DFT results

With SCAN, we obtain for Pd2Cu3In3 (P-62m, No. 189) a N(E) within ~0.2 eV of EF of 0.201 states/eV per atom.
With vdW-DF-cx, we obtain for Nb4MoN5 (Amm2) a N(E) within ~0.2 eV of EF of 0.272 states/eV per atom.
With r2SCAN, we obtain for Ta2VC2Si (I4mm) a N(E) within ~0.2 eV of EF of 0.337 states/eV per atom.
Calculations on Sc3Pt2Al (Immm, No. 71) (-3% biaxial strain in the (001) plane) with vdW-DF3-opt1 yield a N(E) within ~0.2 eV of EF of 0.624 states/eV per atom, an E_strain of 20.54 meV per atom and an average in-plane normal stress (+ tensile, − compressive) of -6.011 GPa.
Calculations on AgSbTe (C2/m) with SG4 yield a N(E) within ~0.2 eV of EF of 0.288 states/eV per atom.
Calculations on VS (Pnma) (+2.25% shear strain between [001] and [100]) with HISS yield a N(E) within ~0.2 eV of EF of 0.322 states/eV per atom, an E_strain of 1.951 meV per atom and a shear stress τ of 2.123 GPa.
Calculations on Ti2Mn2Ru (R-3m) with r2SCAN+SOC (remark: doubtful) yield a N(E) within ~0.2 eV of EF of 0.865 states/eV per atom, a maximum local spin moment of 3.508 Bohr magnetons and a maximum absolute site-resolved orbital moment m_orb of 0.030 Bohr magnetons.
Calculations on Lu2Zn2Al4SiGe (Amm2, No. 38) with rev-vdW-DF2 (remark: doubtful: the cell isn't fully relaxed) yield a N(E) within ~0.2 eV of EF of 0.470 states/eV per atom.
With r2SCAN+D3(BJ), we obtain for Si4C3Ge (P-43m, No. 215) (+1.5% biaxial strain in the (001) plane) (remark: doubtful: the k-mesh, or the interpolation on it, may be too coarse) a N(E) within ~0.2 eV of EF of 0.106 states/eV per atom.
With AM05, we obtain for CaPd2As2 (I4/mmm, No. 139) a N(E) within ~0.2 eV of EF of 0.373 states/eV per atom.
With PBEsol, we obtain for BaCu2P2 (P4/nmm, No. 129) a N(E) within ~0.2 eV of EF of 0.384 states/eV per atom, a GH of 51.45 GPa, a Young's modulus (Voigt–Reuss–Hill average) of 129.4 GPa, an elastic tensor component C11 of 143.4 GPa, an elastic tensor component C12 of 69.49 GPa and an elastic tensor component C13 of 62.02 GPa.
Calculations on A15 Ta3Sn (-1.5% uniaxial strain along [111], other dimensions held) with PBEsol yield a N(E) within ~0.2 eV of EF of 1.148 states/eV per atom.
Calculations on ZrTiNb2N2 (Pm, No. 6) (on the lattice of ZrTiMo2N2) with AM05 yield a N(E) within ~0.2 eV of EF of 0.419 states/eV per atom.
Calculations on La2Sb (P4/nmm, No. 129) with PBEsol yield a N(E) within ~0.2 eV of EF of 1.229 states/eV per atom, a ħω_p (directional average) of 2.719 eV, a ħω_p,ab of 3.020 eV, an intraband plasma energy for polarisation parallel to the c axis of 1.985 eV, a ⟨ρλ⟩ (orientational average) of 20.74 10⁻¹⁶ Ω m² and an ab-plane ρ × λ of 16.97 10⁻¹⁶ Ω m².
With rMS-RPBEl, we obtain for Ti2Ni (I4/mmm, No. 139) (+1.2% biaxial strain in the (001) plane) a N(E) within ~0.2 eV of EF of 0.729 states/eV per atom, a Fermi velocity averaged over the Fermi surface of 3.631 10⁵ m/s, an E_strain of 1.479 meV per atom and an average in-plane normal stress (+ tensile, − compressive) of 2.011 GPa.
Calculations on WMoSiGe3 (Cm, No. 8) (+1% uniaxial strain along [100]) with r2SCAN yield a N(E) within ~0.2 eV of EF of 0.154 states/eV per atom, an E_strain of 1.797 meV per atom and a stress along the uniaxial loading direction (positive for tension) of 3.811 GPa.